{"compound": "MgCd₂SeTe₂", "space_group": "#156", "method": "PBE", "average volume per atom [Å^3/atom]": 33.3}